crystal  space group  case  functional  result
Zr2TiSe6  P-31m  -  vdW-DF3-opt2  calculated band gap 0.00 eV
tetragonal Hf₄N₅  I4/m, No. 87  P dopant on a N site (4-fold site), 1-in-20 replacement  DFT-PBEsol  D(E) averaged from about 0.4 eV below to about 0.4 eV above EF 0.186 states/eV per atom